DFT results

r²SCAN gives RhPd<sub>5</sub>In<sub>6</sub> (space group Cmmm) a reflectance trough wavelength of 570 nm and a minimum reflectance of the dip of 35 %.